Simulation summary

Task: estimate the r2SCANh result for Sr23CuSn4O32 in P2/m, no. 10.
Answer: calculated density 4.99 g/cm³ and energy above the convex hull of competing phases 68 meV atom⁻¹

Task: estimate the HSE06+D3 result for Pb18TiSnO22 in I4 (no spin).
Answer: calculated density 9.44 g/cm³

Task: estimate the r2SCAN+rVV10 result for VSe5 in C2/m, no. 12.
Answer: calculated density 5.10 g/cm³, energy above the convex hull of competing phases 212 meV atom⁻¹ and cohesive energy of the solid 3.29 eV per atom

Task: estimate the r2SCAN result for Nb5W3 in P4/mmm.
Answer: calculated density 12.33 g/cm³, energy above the convex hull of competing phases 15 meV atom⁻¹, cohesive energy of the solid 7.02 eV per atom and DOS at E_F 0.85 per eV per atom

Q: What does r2SCAN give for SrCa3Hf4O12 in Pm?
A: The calculated density is 7.14 g/cm³, the energy above the convex hull of competing phases is 8 meV atom⁻¹ and the cohesive energy of the solid is 7.02 eV per atom.

Q: What does PBEsol give for Ti3Co4Ga in R-3m, no. 166?
A: The calculated density is 7.53 g/cm³, the energy above the convex hull of competing phases is -1 meV atom⁻¹ and the DOS at E_F is 0.62 per eV per atom.

Q: What does r2SCAN give for Ti6Co5Cu in Immm, no. 71?
A: The calculated density is 6.60 g/cm³, the energy above the convex hull of competing phases is 27 meV atom⁻¹, the cohesive energy of the solid is 4.97 eV per atom and the DOS at E_F is 0.64 per eV per atom.

Q: What does r2SCAN give for Sc5O2 in C2/c, no. 15?
A: The calculated density is 3.64 g/cm³, the energy above the convex hull of competing phases is 47 meV atom⁻¹, the cohesive energy of the solid is 5.48 eV per atom and the DOS at E_F is 0.17 per eV per atom.

Q: What does r2SCAN+rVV10 give for AgBiTe2 in R-3m, no. 166?
A: The calculated density is 8.18 g/cm³, the energy above the convex hull of competing phases is 13 meV atom⁻¹, the cohesive energy of the solid is 2.87 eV per atom and the DOS at E_F is 0.04 per eV per atom.
In experiments on AgBiTe2 (room-temperature phase, hexagonal), the density is 8.3 g/cm³ (298 K, not thermodynamically stable, X-ray).

Task: estimate the HSEsol result for AgSi29N40 in P1.
Answer: calculated density 3.39 g/cm³ and energy above the convex hull of competing phases 119 meV atom⁻¹

Q: What does r2SCAN+rVV10 give for Cu8Cd3RhSn4Te8Se8 in Imm2?
A: The calculated density is 6.06 g/cm³, the energy above the convex hull of competing phases is 85 meV atom⁻¹, the cohesive energy of the solid is 3.35 eV per atom and the DOS at E_F is 0.11 per eV per atom.

Q: What does r2SCAN give for Sc2SnSb in Cmcm, no. 63?
A: The calculated density is 5.56 g/cm³, the energy above the convex hull of competing phases is 23 meV atom⁻¹, the cohesive energy of the solid is 4.35 eV per atom and the DOS at E_F is 0.38 per eV per atom.

Task: estimate the r2SCAN result for NaNd(CO3)2 in Pmc21.
Answer: calculated density 4.15 g/cm³ and energy above the convex hull of competing phases -28 meV atom⁻¹

Task: estimate the r2SCAN result for ZrPd6Zn in P4/mmm, no. 123.
Answer: calculated density 10.77 g/cm³, energy above the convex hull of competing phases 10 meV atom⁻¹, cohesive energy of the solid 4.59 eV per atom and DOS at E_F 0.52 per eV per atom

Task: estimate the r2SCAN result for Zr5Al6 in Cmmm, no. 65.
Answer: calculated density 4.86 g/cm³, energy above the convex hull of competing phases 36 meV atom⁻¹, cohesive energy of the solid 5.07 eV per atom and DOS at E_F 0.39 per eV per atom

Q: What does r2SCAN give for BaYF5 in C2/c, no. 15?
A: The calculated density is 5.09 g/cm³, the energy above the convex hull of competing phases is 8 meV atom⁻¹ and the cohesive energy of the solid is 5.89 eV per atom.

Q: What does r2SCAN+rVV10 give for NbCoSn half-Heusler?
A: The calculated density is 8.69 g/cm³, the energy above the convex hull of competing phases is -145 meV atom⁻¹ and the cohesive energy of the solid is 5.40 eV per atom.
Measurements on NbCoSn (F-43m) find a density of 8.54 g/cm³ (MgAgAs type, X-ray density).

Q: What does r2SCAN give for RuRh16Pt7 in Cm, no. 8?
A: The calculated density is 15.22 g/cm³, the energy above the convex hull of competing phases is 5 meV atom⁻¹, the cohesive energy of the solid is 5.57 eV per atom and the DOS at E_F is 1.42 per eV per atom.

Task: estimate the r2SCAN result for pilsenite (Bi4Te3) in R-3m.
Answer: calculated density 8.09 g/cm³, energy above the convex hull of competing phases -4 meV atom⁻¹, cohesive energy of the solid 2.47 eV per atom and DOS at E_F 0.02 per eV per atom
When it is measured, the density is 8.45 g/cm³ (pilsenite).

Q: What does r2SCAN give for YSc5N5 in Cm, no. 8?
A: The calculated density is 4.39 g/cm³, the cohesive energy of the solid is 6.31 eV per atom and the DOS at E_F is 0.21 per eV per atom.

Task: estimate the r2SCAN result for V3Mn4Al in Pmmm.
Answer: calculated density 6.12 g/cm³, energy above the convex hull of competing phases 3 meV atom⁻¹, cohesive energy of the solid 4.10 eV per atom and DOS at E_F 0.35 per eV per atom

Task: estimate the r2SCAN result for MgIn2GeN4 in Pc, no. 7.
Answer: calculated density 5.86 g/cm³, energy above the convex hull of competing phases 12 meV atom⁻¹ and cohesive energy of the solid 4.09 eV per atom

Task: estimate the r2SCAN result for Hf3Cu4 in I4/mmm, no. 139.
Answer: calculated density 11.77 g/cm³, energy above the convex hull of competing phases 38 meV atom⁻¹, cohesive energy of the solid 5.10 eV per atom and DOS at E_F 0.37 per eV per atom

Task: estimate the r2SCAN+rVV10 result for RhSe2Cl7 in P21/c, no. 14.
Answer: calculated density 3.23 g/cm³, energy above the convex hull of competing phases 16 meV atom⁻¹ and cohesive energy of the solid 2.67 eV per atom